compound  space group  system  method  remark  result
MoN(PF₃)* → MoN* + PF₃* on the Mo/N-terminated β-Mo₂N(001) surface  -  -  rev-vdW-DF2  this method puts whole depositions too far uphill; a ligand is bound by another atom than usual  reaction energy at infinite separation of the adsorbed species 0.09 eV
monoclinic hafnium(IV) oxide  -  Nb-F pair (Nb_Hf–Fᵢ), charge 0  DFT-r2SCAN  -  O Bader charge (one atom, 1.1 Å from the defect center) -1.19 e; O Bader charge (one atom, 2.0 Å from the defect center) -1.34 e; Hf Bader charge (one atom, 2.2 Å from the defect center) 2.67 e; O Bader charge (one atom, 2.2 Å from the defect center) -1.24 e; average partial charge from Bader analysis of 2 oxygen atoms 2.6 Å away from the defect center -1.29 e; Hf Bader charge (one atom, 2.6 Å from the defect center) 2.68 e
isolated Mg atom adsorbed on the basal plane of single-layer 1T-SnS₂  -  -  r2SCAN+rVV10  -  closest S separation at the diffusion saddle point (lowest-barrier hop) 2.33 Å; perpendicular height at the transition state for the most favourable hop, referenced to the clean surface's highest atom 0.67 Å; Bader charge at the transition state for the most favourable hop 1.66 e; abs(m_s) of the adatom from Hirshfeld partitioning, saddle point of the lowest-barrier hop 0.00 μB
amorphous In-Ga-Zn oxide (In:Ga:Zn = 2:1:1)  -  O atom (neighbours Zn at 1.94 Å (which has 4 O), In at 2.05 Å (4 O), In at 2.12 Å (5 O); 2.82 Å from the defect) at an O vacancy with one H 3.2 Å away (charge 0; as H on metal; the missing O was bonded to 2 Ga and 1 Zn; the metals nearest to the vacant site are Ga at 1.8 Å, In at 1.9 Å, Zn at 1.9 Å, Ga at 3.2 Å and Ga at 3.3 Å)  HSE06 on r2SCAN geometries  not checked against measurements; a learned potential made the glass; this form is never the stable one in HSE06  Fermi contact coupling A_iso of ¹⁷O -69.0 MHz; smallest-magnitude ¹⁷O A-tensor principal component -52.0 MHz; intermediate-magnitude principal component of the oxygen-17 hyperfine interaction -52.0 MHz; principal ¹⁷O hyperfine coupling constant of largest magnitude -102 MHz
clean GaN(101̄0)  -  Al atom (in CH3Al; bonded to C, and to 2 N and Ga of the surface) of reacted AlMe3 (split into CH3Al (on Ga and N) and 2 × CH3 (on Ga)), coverage 1.01 per nm²  PBEsol ΔSCF on r2SCAN+rVV10 geometries  not checked against measurements; other products may be lower  Al 2p3/2 binding energy shift relative to Al bonded to 3 C in gas-phase trimethylaluminum -0.20 eV
clean MgO(100) surface  -  ordered monolayer of the sulfonic acid C4H10O3S (R-SO3H → RSO3* + H*, R = butyl, H* on a surface anion)  rev-vdW-DF2  not checked against measurements; a small difference, which magnifies errors  incremental reaction energy per added molecule (3.25 → 3.79 nm⁻², negative if exothermic) 0.1 eV; incremental reaction energy per added molecule (3.79 → 4.55 nm⁻², negative if exothermic) -3.3 eV
SiH₃ on Si-terminated tetragonal WSi₂(112) with 16.9 preadsorbed F atoms per nm²  -  1.24 nm² cell  rev-vdW-DF2  this method missed its lab check on clean surfaces; the surface itself rearranges; the layer rearranges into a higher form than its reference, and a lower one may exist; the layer has a lower arrangement that the search missed; may include a further rebuilding of the surface  formation energy referenced to gas-phase SiH₄ and H₂ 0.37 eV
substitutional Cl on the O site in amorphous Ga-Zn-O (Ga:Zn = 2:1)  -  at an O site originally bonded to Ga at 1.86 Å, Ga at 1.92 Å, Ga at 2.02 Å  DFT-r2SCAN  a learned potential made the glass; not checked against measurements; one site in one model  Fermi level, counted upwards from the conduction band minimum, at which the ion takes two electrons and parts into a neutral O vacancy and a distant ion (charge +1) 0.89 eV
diamond cubic Si  Fd-3m  Au on Si's site next to In on Si's site, charge +1, spin 1/2, about Cs symmetry, nucleus: Si with 3 Si at 2.33 to 2.37 Å and 1 Au at 2.43 Å, 4.15 Å from the atom with the most spin, mean of 2 alike  r2SCAN on HSE06 geometries  -  spin density integrated over the atom's Voronoi cell 0.067 electrons
lone palladium adatom on monolayer MoTe₂  -  -  DFT-PBEsol  the same calculation in r2SCAN+rVV10 missed its lab check on barriers  adatom migration barrier for hopping in the most favorable direction 0.525 eV
amorphous Ta2O5 with 4.7 OH per nm²  -  Zr atom (in C4H14N2OZr; bonded to O and 2 N, and to 3 O of the surface) of the adsorbed product of the step O-Zr(NMe2)3* + H2O → O-Zr(NMe2)2(OH)* + HNMe2 (earlier: Zr(NMe2)4 binds at O-H and loses NMe2 as HNMe2), coverage 0.79 per nm²  r2SCAN+rVV10  one small patch, and a learned potential made the glass; the surface is metastable, as it has a lower form; one NMe2 had taken a further hydrogen beforehand, which the equation doesn't show; the product may have lower forms  zirconium–oxygen bond length 1.95 Å; smallest bond length d(Zr–N) 2.06 Å; longest Zr–N bond length 2.35 Å; minimum adsorbate–substrate bond length d(Zr–O) 2.11 Å; longest Zr–O(surf) bond length 2.36 Å; z coordinate relative to the highest non-hydrogen atom of the slab without adsorbate -0.4 Å
a-Si₄O₅N₂  -  reaction Si-N + H2 → Si-H + H-N of one molecule with one Si-N bond, mean over 3 typical bonds  r2SCAN+rVV10  barely checked against measurements; a learned potential made the glass; probably about 0.2 eV too low, to judge by coupled cluster on molecules; at some sites the attacked bond doesn't fully break; at some sites a higher saddle may lie on the way  ΔE‡ (relative to the separated gas molecule and glass) 2.64 eV; transition-state energy above the molecule's lowest state beside the bond 2.70 eV
hexagonal lanthanum sesquioxide  P3̄m1  F-Hf pair (F_O–Hf_La), charge +2, on the O site with 6 La at 2.73 Å  DFT-r2SCAN  -  average partial charge from Bader analysis of 2 oxygen atoms 2.1 Å away from the defect center -1.37 e; average partial charge from Bader analysis of 2 oxygen atoms 2.6 Å away from the defect center -1.41 e; average partial charge from Bader analysis of 2 lanthanum atoms 3.0 Å away from the defect center 2.11 e; average partial charge from Bader analysis of 2 lanthanum atoms 3.1 Å away from the defect center 2.11 e; O Bader charge (one atom, 3.3 Å from the defect center) -1.35 e; O Bader charge (one atom, 3.6 Å from the defect center) -1.33 e
beta-gallium sesquioxide  -  Mg-Mg pair (Mg_Ga–Mg_Ga), charge +1, spin 3/2, on the Ga site with 6 O at a mean 2.00 Å and the Ga site with 6 O at a mean 2.00 Å, about C1 symmetry  r2SCAN on HSE06 geometries  -  net unpaired spin on all gallium atoms combined -0.06 electrons; net unpaired spin on all magnesium atoms combined -0.01 electrons; net unpaired spin on all oxygen atoms combined 3.08 electrons
(110)-oriented SrTiO₃/SrHfO₃ perovskite superlattice  -  2 and 2 cation planes in turn, stress-free, space group Pc, pseudocubic axes a ≤ b  DFT (LDA)  the same calculation in r2SCAN+rVV10 missed its lab check; the cell is polar, so this may be a frozen ferroelectric's response; omits the quantum motion that keeps real SrTiO3 non-polar  soft-mode wavenumber along a 69 1/cm; soft-mode frequency along the b axis 69 1/cm; soft TO mode frequency for E ∥ c 158 1/cm; relative contribution of the soft mode to the lattice dielectric constant along a 0.10; b-axis soft-mode contribution normalized to the b-axis ionic dielectric constant 0.10; soft-mode fraction of the ionic dielectric tensor component ε_ion,cc 0.22
α-cristobalite SiO2(101) with 4.9 NH2 per nm²  -  reaction N-H* + MgCp2 → N-Mg(C5H5)* + CpH (first ligand exchange), 1.63 nm² cell  HSE06-D3(BJ)//r2SCAN+rVV10 with a ωB97M-V cluster correction  r2SCAN+rVV10 missed its lab check on barriers; the surface is metastable, as it has a lower form  forward barrier from the adsorbed state 1.01 eV; E_TS relative to the separated reactants -0.03 eV; reverse activation energy (largest rise from a minimum to a saddle point) 0.56 eV; overall activation energy (maximum energy increase from any state to any later state, including desorption) 1.01 eV
an extra Ni atom in amorphous La2Si2O7  -  charge 0, mean over cells  DD-PBE0 on r2SCAN geometries  not checked against measurements; a learned potential made the glass  barrier for 10 Å migration out of its deepest site 1.93 eV
a-InZnO (In:Zn = 1:2)  -  O atom (bonded to 1 In and 3 Zn; 2.92 Å from the defect) at an O vacancy holding two H (charge +2; as one H on metal and a hydroxyl; the missing O was bonded to 2 In and 2 Zn; nearest metals Zn at 1.9 Å, In at 2.4 Å, Zn at 2.7 Å, In at 2.7 Å and Zn at 3.1 Å)  DFT-r2SCAN  such values missed their lab check; a learned potential made the glass; the sign means little, as η is near 1  ¹⁷O QCC (C_Q) -2.22 MHz; quadrupolar asymmetry parameter η_Q 0.97
clean Ir(111) single-crystal surface  -  ordered monolayer of the phosphonic acid C8H19O3P (R-PO(OH)2 → RPO3* + H2, R = octyl), 5.24 molecules per nm², 1 per cell  optB88-vdW on rev-vdW-DF2 geometries  not checked against measurements; noisy by about 0.05 eV  substrate workfunction (WF) before SAM deposition 5.77 eV
cobalt metal  Fm3̄m  He trapped at a vacancy, ferromagnetic  r2SCAN on rescaled RPBE geometries  not checked against measurements; this functional tends to overestimate metals' moments  log₁₀ c_v for 50% He trapping at 100 °C (c_v in vacancies per host atom) -39.9; log₁₀ c_v for 50% He trapping at 400 °C (c_v in vacancies per host atom) -22.1; log₁₀ c_v for 50% He trapping at 800 °C (c_v in vacancies per host atom) -13.8
the reaction Hf(NH3)Br3* → HfBr3* + NH3* on Hf/N-terminated HfN(100)  -  -  RPBE//rev-vdW-DF2  -  activation energy from the adsorbed reactant 0.81 eV
a-InZnO (In:Zn = 2:1)  -  Zn atom (bonded to 5 O; 3.82 Å from the defect) at an O vacancy (charge 0; the missing O was bonded to 3 In and 1 Zn; nearest metals Zn at 1.8 Å, In at 1.8 Å, In at 2.5 Å, In at 2.7 Å and Zn at 3.8 Å)  DFT-r2SCAN  such values missed their lab check; a learned potential made the glass  ⁶⁷Zn NMR quadrupolar coupling parameter C_Q -18.5 MHz; quadrupolar asymmetry parameter η_Q 0.61
a-InGaZnO (In:Ga:Zn = 4:2:3)  -  In atom (with a share of the trapped electrons; neighbours O at 2.15, 2.17, 2.18, 2.22 and 2.38 Å; nearest metal In at 3.16 Å; 1.99 Å from the defect) at an O vacancy holding one H (charge -1; as H on metal; the missing O was bonded to 3 In and 1 Zn; nearest metals In at 2.0 Å, In at 2.0 Å, Zn at 2.3 Å, In at 2.7 Å and Zn at 3.2 Å)  LAK on r2SCAN geometries  such values missed their lab check, which had only other elements; a learned potential made the glass; it may ionize in a larger cell; metals trap two of the electrons, and in HSE06 such forms are almost never as stable as charge +1  C_Q (e²qQ/h) of ¹¹⁵In 168 MHz; quadrupolar asymmetry parameter η_Q 0.41
gas-phase adduct of RhCl(PF₃)₂ with H₂O₂ preceding protonolysis to Rh(OOH)(PF₃)₂ and HCl  -  singlet  PW6B95-D3(BJ)//ωB97X-D3(BJ)  not checked against measurements  ΔH_298 with respect to the isolated reactants -94.2 kJ mol⁻¹